compound	space group	case	method	remark	ω_max(Γ) [cm-1]
cubic perovskite CsYbCl₃	-	-	DFT-PBEsol	without LO-TO splitting	242
Sr2CdAsSb	Cmc21	+1.5% biaxial strain in the (010) plane	DFT-HSE06	without LO-TO splitting	161
yttrium gallium oxide (YGaO₃)	R-3c	-	DFT-PBEsol	without LO-TO splitting	706
strontium platinum silicide (SrPt₃Si₂)	P6/mmm	-	SevenNet-0 (machine-learned potential)	without LO-TO splitting	309
Li₇O₂I₃	I4/mmm	fixed Li₇O₂Br₃ cell	DFT-PBEsol	without LO-TO splitting	630
tungsten arsenide (WAs₂)	P6₄22	-	DFT-HSE06	without LO-TO splitting	251
MoNi	P4/nmm	on the lattice of TaNi	HISS	without LO-TO splitting	179
TiGeO₄	I-4m2	biaxially strained by -1.2% in the (110) plane	DFT-PBEsol	without LO-TO splitting	751
AuAlS2	P2/c	+2.25% uniaxial strain along [001]	PET-OMat-S+D3(BJ) (machine-learned potential)	without LO-TO splitting	435
Rb₂WOCl₅	I4mm	+1.5% [001] uniaxial strain, lateral dimensions fixed	PET-OMat-S (machine-learned potential)	without LO-TO splitting	875
aluminum sulfide (Al₂S₃)	R-3c	under 4 GPa	DFT-HSE06	without LO-TO splitting	444
intermetallic MgPd₃Cu₂	P-3m1	-	DFT-HSE06	without LO-TO splitting	284
RbBrF₂	P6₃/mmc	biaxially strained by +1% in the (0001) plane	HISS	without LO-TO splitting	520
intermetallic Nb₂Ta	C2/m	+1.5% [100] uniaxial strain, lateral dimensions fixed	DFT-PBEsol	doubtful: it relaxed to a cell whose proportions differ from the given one's by over 8%; without LO-TO splitting	192
BaInGeH	P3m1	-	PET-OMAD-S (machine-learned potential)	without LO-TO splitting	965
intermetallic RuCoNiAl₃	P3m1	-	DFT-PBEsol	without LO-TO splitting	379